Computed values

* LiBPO4F (space group P21), compare: mixture: DFT-LDA LDA equilibrium volume 10.87 Å3/atom, LDA formation energy -2.749 eV/atom
* Na2S2O7 (space group C2): GGA-PBE ΔHf -1.58 eV/atom; vs experiment: Na2S2O7 (P-1): formation enthalpy -1925.1 kJ/mol (298 K)
* V2Re3Ru2Al3 (space group P4mm), spin polarisation off: r2SCAN meta-GGA computed band-gap energy 0.00 eV
* half-Heusler ScNiSb (space group F-43m): r2SCAN meta-GGA decomposition energy for release of solid Sb 2.03 eV per Sb atom, first-stage gravimetric antimony release capacity 54.0 %